According to r²SCAN ΔSCF, an O atom (neighbours Ga at 1.93 Å (which has 4 O), Ga at 1.98 Å (5 O), Zn at 2.06 Å (4 O), In at 2.33 Å (6 O); 2.44 Å from the defect) at an O vacancy (charge 0; the missing O was bonded to 1 In, 1 Ga and 2 Zn; nearest metals Zn at 1.4 Å, Zn at 1.7 Å, In at 2.3 Å, Ga at 2.7 Å and Ga at 3.1 Å) in amorphous InGaZnO₄ cooled from the melt at 3 K/ps (remark: not checked against measurements; a learned potential made the glass; includes a lasting rearrangement of the glass) has an O 1s core-level binding energy shift relative to the O average in the defect-free film of 0.53 eV.

According to HSE06 on r²SCAN+rVV10 geometries, Mg-doped polar orthorhombic ZrO₂ (Pca2₁) with Mg on 3.12% of cation sites and charge-compensating vacancies on 1.56% of O sites (stress-free, one quasi-random Zr31MgO63 cell, uniform polarization reversal through the tetragonal structure) (remark: not checked against measurements) has an energy barrier to polarisation reversal, ΔEb of 30.5 meV per formula unit.